hexagonal YPdAl [P6̄2m] | r²SCAN | mass per unit volume 6.20 g/cc | E_compound − E_competing phases 14 meV/atom | atomisation energy per atom 4.85 eV atom⁻¹ | density of states at the Fermi level 0.66 per eV per atom
PbHfF₆ [Cmme] | r²SCAN | mass per unit volume 7.42 g/cc | E_compound − E_competing phases -14 meV/atom | atomisation energy per atom 5.35 eV atom⁻¹
Ba₄MgAg₂Pb [I4/mmm] | r²SCAN | mass per unit volume 5.52 g/cc | E_compound − E_competing phases 117 meV/atom | atomisation energy per atom 2.61 eV atom⁻¹ | density of states at the Fermi level 0.75 per eV per atom
BaAcGaSi3 [P3m1] | r²SCAN | mass per unit volume 5.73 g/cc | atomisation energy per atom 4.29 eV atom⁻¹ | density of states at the Fermi level 0.397 per eV per atom
Ag₂PdO₂ [Immm] | r²SCAN | mass per unit volume 8.61 g/cc | E_compound − E_competing phases 36 meV/atom
KNb₆S₈ [P3̄] | r²SCAN+rVV10 | mass per unit volume 5.18 g/cc | E_compound − E_competing phases -72 meV/atom | atomisation energy per atom 5.79 eV atom⁻¹ | density of states at the Fermi level 0.14 per eV per atom
AgMo₆Se₂S₆ [R3̄] | r²SCAN | mass per unit volume 6.08 g/cc | E_compound − E_competing phases 49 meV/atom | atomisation energy per atom 4.65 eV atom⁻¹ | density of states at the Fermi level 0.54 per eV per atom
ErTl [Pm-3m] | r²SCAN | mass per unit volume 11.83 g/cc | E_compound − E_competing phases 23 meV/atom | density of states at the Fermi level 0.71 per eV per atom
Na₂AuAs [Cmcm] | r²SCAN | mass per unit volume 5.89 g/cc | E_compound − E_competing phases -76 meV/atom | atomisation energy per atom 2.70 eV atom⁻¹
LiCuHfSe₃ [Cmc2₁] | GGA-PBE | mass per unit volume 6.22 g/cc | E_compound − E_competing phases 9 meV/atom | atomisation energy per atom 4.24 eV atom⁻¹
MnFeAs [F4̄3m] | GGA-PBE | mass per unit volume 7.38 g/cc | E_compound − E_competing phases 75 meV/atom | atomisation energy per atom 4.03 eV atom⁻¹ | density of states at the Fermi level 1.10 per eV per atom
K₂InBr₃ [Immm] | vdW-DF-cx | mass per unit volume 3.37 g/cc | E_compound − E_competing phases 19 meV/atom
chalcostibite-type CuSbSe₂ | r²SCAN+D4 | mass per unit volume 6.05 g/cc
NiP [Pbca] | r²SCAN | mass per unit volume 5.96 g/cc | E_compound − E_competing phases 17 meV/atom | atomisation energy per atom 4.49 eV atom⁻¹ | density of states at the Fermi level 0.29 per eV per atom
BaNH [I4mm] | r²SCAN+rVV10 | mass per unit volume 4.92 g/cc | E_compound − E_competing phases -82 meV/atom | atomisation energy per atom 3.91 eV atom⁻¹
MgZrNi2Bi2 [I-42d] | r²SCAN+rVV10 | mass per unit volume 9.10 g/cc | atomisation energy per atom 4.20 eV atom⁻¹
Th₂Mo₂C₃ [C2/m] | r²SCAN | mass per unit volume 10.29 g/cc | E_compound − E_competing phases -68 meV/atom | atomisation energy per atom 6.95 eV atom⁻¹ | density of states at the Fermi level 0.32 per eV per atom
PtHgCd₂ [I4/mmm] | r²SCAN | mass per unit volume 13.71 g/cc | E_compound − E_competing phases 137 meV/atom | atomisation energy per atom 2.21 eV atom⁻¹ | density of states at the Fermi level 0.31 per eV per atom
Ca2Al3Si [R-3m] | GGA-PBEsol | mass per unit volume 2.64 g/cc | density of states at the Fermi level 0.43 per eV per atom
Mg₃Ir₂H₃ [P3m1] | r²SCAN | mass per unit volume 7.96 g/cc | atomisation energy per atom 3.59 eV atom⁻¹ | density of states at the Fermi level 0.367 per eV per atom
LiAl₄B₃ [P3̄m1] | r²SCAN | mass per unit volume 2.51 g/cc | atomisation energy per atom 4.35 eV atom⁻¹ | density of states at the Fermi level 0.266 per eV per atom
ScSn3SbTe3 [Pm-3m] | r²SCAN+rVV10 | mass per unit volume 6.34 g/cc | E_compound − E_competing phases 144 meV/atom | atomisation energy per atom 3.53 eV atom⁻¹ | density of states at the Fermi level 0.59 per eV per atom
RbCd(NO₂)₃ [R3] | r²SCAN | mass per unit volume 3.62 g/cc | E_compound − E_competing phases 98 meV/atom | atomisation energy per atom 3.73 eV atom⁻¹
Cs₃PdF₅ [Cmcm] | r²SCAN+rVV10 | mass per unit volume 4.70 g/cc | atomisation energy per atom 3.74 eV atom⁻¹
MnBr2 [Pnnm] | r²SCAN+U+rVV10 | mass per unit volume 4.50 g/cc | E_compound − E_competing phases 39 meV/atom; vs observed: MnBr2 (CdI2 type, P-3m1): density = 4.385 g/cm³ (298 K, pycnometry in toluene)
AlPS₄ [P4̄2c] | r²SCAN+D4 | mass per unit volume 2.12 g/cc | E_compound − E_competing phases -24 meV/atom
SnTaO₃F [Pc] | r²SCAN+rVV10 | mass per unit volume 6.50 g/cc | atomisation energy per atom 6.14 eV atom⁻¹
VP [P6̄m2] | r²SCAN | mass per unit volume 5.13 g/cc | E_compound − E_competing phases 58 meV/atom | atomisation energy per atom 4.89 eV atom⁻¹ | density of states at the Fermi level 0.28 per eV per atom; vs observed: VP (hexagonal, P63/mmc): density = 4.7 g/cm³
NaTi₂N₃ [Cmc2₁] | r²SCAN | mass per unit volume 3.31 g/cc | atomisation energy per atom 5.56 eV atom⁻¹
Cs3MgIBr4 [I4/mcm] | r²SCAN | mass per unit volume 3.76 g/cc | E_compound − E_competing phases 3 meV/atom | atomisation energy per atom 3.05 eV atom⁻¹
NaTlS₂O₆ [R3m] | r²SCAN | mass per unit volume 3.88 g/cc | E_compound − E_competing phases 42 meV/atom | atomisation energy per atom 4.10 eV atom⁻¹
SrBr₂O₄ [Fddd] | r²SCAN | mass per unit volume 4.43 g/cc | E_compound − E_competing phases 228 meV/atom | atomisation energy per atom 3.08 eV atom⁻¹